Calculated properties

compound, space group, theory, electron effective mass [mₑ]
Cs₃Ge₂BO₇, "C2/c, No. 15", r²SCAN, 0.44
C₈H₈Cd₂N₁₆, "P2₁/c, No. 14", r2SCAN+rVV10, 35.00
iridium disulfide, "Pnma, No. 62", r²SCAN, 1.40
La₂O₄, "Immm, No. 71", r²SCAN, 1.80
Au₃KS₂, "P3̄m1, No. 164", r2SCAN+rVV10, 0.43
Ac₂TmCs₃Se₆, "C2/m, No. 12", r2SCAN+rVV10, 0.52
PaGa₂Cl₈, "C2/m, No. 12", r2SCAN+rVV10, 12.00
RuK₂Br₂F₄, "C2/m, No. 12", r²SCAN, 14.00
double perovskite CuBiCs₂Cl₆, "Fm3̄m, No. 225", r2SCAN+rVV10, 0.40
MgCsSb, "P4/nmm, No. 129", r2SCAN+rVV10, 0.33
Cs2Al2O(AsO4)2, P-1, r²SCAN, 0.49
PuMnCa₂O₆, "R3̄, No. 148", r2SCAN+U, 1.70
BiIrP, "P2₁/c, No. 14", r²SCAN, 0.31
C₃H₄BrN₃O₃Pb, "Pna2₁, No. 33", r2SCAN+rVV10, 8.30
C₁₄H₁₂N₂O₅, "P1̄, No. 2", r2SCAN+rVV10, 19.00
BiSrSe₃, "P2₁2₁2₁, No. 19", r2SCAN+rVV10, 0.39
U₂PaNa₂Se₆, "C2/m, No. 12", r2SCAN+rVV10, 0.52
Fr2NaNdBr6, Fm-3m, r2SCAN+rVV10, 1.70
MoPaGaO₆, "P4₂nm, No. 102", r²SCAN, 12.00
Tl₂Cs₃I₃Br₂, "I4/mmm, No. 139", r2SCAN+rVV10, 0.50
C₃H₉Cl₃GaOP, "Cc, No. 9", r2SCAN+rVV10, 0.78
VTi₂O₆, "Pnnm, No. 58", r2SCAN+U, 3.40
SnTi₉O₂₀, "C2/m, No. 12", r²SCAN, 2.10
C₈H₅NO₄, "Pna2₁, No. 33", r2SCAN+rVV10, 5.10